Simulation summary

[HSE06] Al5 As3 N2 (I-4m2), at the lattice parameters of Ga5N2As3: theoretical direct gap Eg,dir = 1.787 eV
[PBEsol] Al2 Hf1 Pt4 Y1 (P-6m2): bulk resistivity at room temperature = 21.9 uOhm cm
[r²SCAN] Hf1 P2 Si2 Ta1 (P4mm), at the lattice parameters of TaNbSi2P2: ρλ product along [001] = 53.93 10⁻¹⁶ Ω m²
[HSE06] Si6 V2 W1 (C222) (remark: without LO-TO splitting): highest phonon wavenumber at q = 0 (without LO–TO splitting) = 471 1/cm
[r²SCAN] Ba2 Bi2 O2 S3 (C2/m), -1.5% biaxial strain parallel to (100): static dielectric constant κ = 48.7
[r2SCAN+D3(BJ)] Al2 P2 S1 Se5 (Cm): theoretical density = 3.569 g/cc, average nearest-neighbor distance = 2.340 Å, cell parameter a = 16.98 Å, cell parameter along the b axis = 3.418 Å, cell length c = 10.03 Å, lattice parameter β (conventional cell) = 119.8 deg
[HSE06] Ba1 Cu2 Ga1 (C2/m): cell volume per atom = 23.1 Å³ per atom
[PBEsol] Cs2CdO2 (I4/mmm) (remark: doubtful): direction-averaged hole mass mh (harmonic mean) = 1.758 m_0
[GFN1-xTB (tight binding)] B2Ga2Al3P7 (R3m): elastic constant C44 = 38.81 GPa, Poisson's ratio from the Hill-averaged bulk and shear moduli = 0.301, calculated Vickers hardness (empirical relation) = 6.047 GPa, longitudinal wave velocity of the polycrystalline aggregate = 7.021 km s⁻¹, speed of sound (shear waves, polycrystal) = 3.748 km s⁻¹, Debye temperature (elastic) = 466.4 K
[r²SCAN] Mg1 S3 Se2 Zn4 (R3m) (remark: without LO-TO splitting): highest phonon wavenumber at q = 0 (without LO–TO splitting) = 385 1/cm
[HSE06] Cd1 Mg2 S4 Zn1 (P-4m2): theoretical band-gap energy = 3.41 eV
[PBEsol] WC-type ZrS (P-6m2), +2% biaxial strain in the (10-10) plane, other dimensions held: lowest optical phonon frequency at Γ (imaginary shown as negative) = 285.5 1/cm
[r2SCAN+D3(BJ)] alpha-SeO2, [110], [001] shear strain component = +1.5% (remark: without LO-TO splitting): highest phonon wavenumber at q = 0 (without LO–TO splitting) = 943 1/cm
[PET-OMat-S+D3(BJ) (machine-learned potential)] YScInN3 (Imm2): cell volume per atom = 12.8 Å³ per atom
[r²SCAN] Ba2 O6 Pb1 Pt2 Sr1 (Cm): cell volume per atom = 16.6 Å³ per atom
[HISS] Pt1 Rh3 (I4/mmm): theoretical band-gap energy = 0.00 eV